At the ωB97M-V//ωB97X-D3(BJ) level, the gas-phase dissociative electron attachment e⁻ + SiCl2(CO) → SiCl2⁻ + CO (remark: not checked against measurements) shows a thermochemical threshold Eth(0 K) of -1.02 eV.

At the r2SCAN-D4//ωB97X-D3(BJ) level, the gas-phase dissociative electron attachment e⁻ + n-C4H10 → nBu⁻ + H (parent molecule: butane) (remark: not checked against measurements) shows a thermochemical threshold Eth(0 K) of 4.25 eV.

According to PBE0-D3(BJ)//ωB97X-D3(BJ), e + FeBr2 → Br + FeBr+ + 2e (dissociative ionization, gas phase) (remark: not checked against measurements) has a thermochemical threshold Eth(0 K) of 11.88 eV.

At the PBE0-D3(BJ)//ωB97X-D3(BJ) level, the gas-phase dissociative electron attachment e⁻ + ZrCpCl3 → ZrCpCl2⁻ + Cl (remark: not checked against measurements; a ground state's spin is unsure) shows a thermochemical threshold Eth(0 K) of 3.71 eV.

According to CCSD(T)//ωB97X-D3(BJ), the gas-phase dissociative electron attachment e⁻ + PO2Br → PO2⁻ + Br (remark: not checked against measurements) has a thermochemical threshold Eth(0 K) of -0.62 eV.

According to B2GP-PLYP-D3(BJ)//ωB97X-D3(BJ), the gas-phase dissociative ionization e⁻ + SiCl2(NHtBu) → SiCl2 + NHtBu⁺ (rearranged) + 2 e⁻ (remark: not checked against measurements) has a thermochemical threshold Eth(0 K) of 7.54 eV.

At the B2GP-PLYP-D3(BJ)//ωB97X-D3(BJ) level, the gas-phase dissociative ionization e⁻ + SnMe(OH)2 → Sn(OH)2 + CH3⁺ + 2 e⁻ (remark: not checked against measurements) shows a thermochemical threshold Eth(0 K) of 10.46 eV.

At the PBE0-D3(BJ)//ωB97X-D3(BJ) level, the Cl-loss channel forming MoF2Cl2⁻ in DEA to gaseous MoF2Cl3 (remark: not checked against measurements) shows a thermochemical threshold Eth(0 K) of -0.20 eV.

At the r2SCAN-D4//ωB97X-D3(BJ) level, the gas-phase dissociative electron attachment e⁻ + MoCl4(NMe2) → MoCl4 + NMe2⁻ (remark: not checked against measurements) shows a thermochemical threshold Eth(0 K) of 1.39 eV.

According to ωB97M-V//ωB97X-D3(BJ), the gas-phase dissociative electron attachment e⁻ + Co(CO)2(NO)(NCMe) → Co(CO)(NO)(NCMe)⁻ + CO (NCMe: acetonitrile) (remark: not checked against measurements; spin-contaminated) has a thermochemical threshold Eth(0 K) of 0.77 eV.

At the ωB97M-V//ωB97X-D3(BJ) level, the gas-phase dissociative ionization e⁻ + EtCpH → C5H5 (SMILES [C]1=CC=CC1) + C2H5⁺ + 2 e⁻ (parent molecule: 1-ethylcyclopentadiene) shows a thermochemical threshold Eth(0 K) of 12.55 eV.

According to ωB97M-V//ωB97X-D3(BJ), the gas-phase dissociative electron attachment e⁻ + (SiMe2OMe)2O → CH3OSi(CH3)OSi(CH3)2OCH3⁻ + CH3 (parent molecule: 1,3-dimethoxytetramethyldisiloxane) (remark: not checked against measurements) has a thermochemical threshold Eth(0 K) of 2.77 eV.

According to PBE0-D3(BJ)//ωB97X-D3(BJ), the reaction SiBr3(g) + e⁻ → SiBr2⁺(g) + Br⁻(g) + e⁻ (remark: not checked against measurements) has a thermochemical threshold Eth(0 K) of 8.20 eV.

At the PBE0-D3(BJ)//ωB97X-D3(BJ) level, electron-attachment-induced dissociation of gaseous PtCl into Pt⁻ and a neutral chlorine atom (remark: not checked against measurements) shows a thermochemical threshold Eth(0 K) of 1.44 eV.

At the r2SCAN-D4//ωB97X-D3(BJ) level, the I-loss channel forming SiHBr⁻ in DEA to gaseous SiHBrI (remark: not checked against measurements) shows a thermochemical threshold Eth(0 K) of 0.73 eV.

According to B2GP-PLYP-D3(BJ)//ωB97X-D3(BJ), the TiF4⁻ + CO⁺ ion-pair channel of gas-phase TiF4(CO) under electron impact (remark: not checked against measurements) has a thermochemical threshold Eth(0 K) of 12.55 eV.

At the PBE0-D3(BJ)//ωB97X-D3(BJ) level, the gas-phase dissociative electron attachment e⁻ + P(tBu) → P + tBu⁻ (remark: not checked against measurements) shows a thermochemical threshold Eth(0 K) of 2.64 eV.

According to CCSD(T)//ωB97X-D3(BJ), the gas-phase EI fragmentation pathway WO(NH2)2 + e⁻ → [WO(NH2)]⁺ + NH2 + 2e⁻ (remark: not checked against measurements; some of this molecule's thresholds have a large triples correction; a ground state's spin is unsure) has a thermochemical threshold Eth(0 K) of 12.30 eV.

At the CCSD(T)//ωB97X-D3(BJ) level, the gas-phase dissociative electron attachment e⁻ + W(O)Me → WMe + O⁻ (remark: not checked against measurements) shows a thermochemical threshold Eth(0 K) of 5.95 eV.

At the ωB97M-V//ωB97X-D3(BJ) level, the gas-phase ion-pair formation e⁻ + Ta(NtBu)(NMe2) → Ta(NtBu)⁺ + NMe2⁻ + e⁻ (remark: not checked against measurements; a ground state's spin is unsure; spin-contaminated) shows a thermochemical threshold Eth(0 K) of 10.08 eV.

At the B2GP-PLYP-D3(BJ)//ωB97X-D3(BJ) level, gas-phase dissociative electron capture by [AlCl3(thf)] producing [AlCl3]⁻ and neutral tetrahydrofuran (thf: tetrahydrofuran) (remark: not checked against measurements) shows a thermochemical threshold Eth(0 K) of 0.32 eV.

At the r2SCAN-D4//ωB97X-D3(BJ) level, the reaction CH3CF3(g) + e⁻ → CH3CF2⁺(g) + F⁻(g) + e⁻ (parent molecule: 1,1,1-trifluoroethane) (remark: not checked against measurements) shows a thermochemical threshold Eth(0 K) of 9.78 eV.

According to ωB97M-V//ωB97X-D3(BJ), the gas-phase dissociative ionization e⁻ + Et2S2 → CH3CHSSCH2CH3⁺ + H + 2 e⁻ (parent molecule: diethyl disulfide) (remark: not checked against measurements) has a thermochemical threshold Eth(0 K) of 10.41 eV.

According to B2GP-PLYP-D3(BJ)//ωB97X-D3(BJ), the gas-phase EI fragmentation pathway WF(OH) + e⁻ → [WF]⁺ + OH + 2e⁻ (remark: not checked against measurements; a ground state's spin is unsure) has a thermochemical threshold Eth(0 K) of 13.52 eV.

According to CCSD(T)//ωB97X-D3(BJ), the gas-phase EI fragmentation pathway CoF2(OH) + e⁻ → [CoF2]⁺ + OH + 2e⁻ (remark: not checked against measurements) has a thermochemical threshold Eth(0 K) of 13.40 eV.

At the PBE0-D3(BJ)//ωB97X-D3(BJ) level, the gas-phase dissociative electron attachment e⁻ + HfF4(py) → HfF3(py)⁻ (rearranged) + F (py: pyridine) (remark: not checked against measurements) shows a thermochemical threshold Eth(0 K) of 4.87 eV.

According to ωB97M-V//ωB97X-D3(BJ), the gas-phase ion-pair formation e⁻ + GaMeF → GaF⁺ + CH3⁻ + e⁻ (remark: not checked against measurements) has a thermochemical threshold Eth(0 K) of 11.24 eV.

At the CCSD(T)//ωB97X-D3(BJ) level, the electron-capture-induced dissociation of vapor-phase Ir(NH3) into NH3 and Ir⁻ (remark: not checked against measurements) shows a thermochemical threshold Eth(0 K) of -0.60 eV.

According to r2SCAN-D4//ωB97X-D3(BJ), the gas-phase dissociative ionization e⁻ + AlMeCl → AlCl⁺ + CH3 + 2 e⁻ (remark: not checked against measurements) has a thermochemical threshold Eth(0 K) of 10.57 eV.

According to CCSD(T)//ωB97X-D3(BJ), e + AlClI → Cl + AlI+ + 2e (dissociative ionization, gas phase) (remark: not checked against measurements) has a thermochemical threshold Eth(0 K) of 11.77 eV.

At the CCSD(T)//ωB97X-D3(BJ) level, e + WHF5 → H + WF5+ + 2e (dissociative ionization, gas phase) (remark: not checked against measurements) shows a thermochemical threshold Eth(0 K) of 11.10 eV.

According to ωB97M-V//ωB97X-D3(BJ), the gas-phase dissociative ionization e⁻ + InCl2(SMe) → InCl(SMe)⁺ + Cl + 2 e⁻ (remark: not checked against measurements) has a thermochemical threshold Eth(0 K) of 11.18 eV.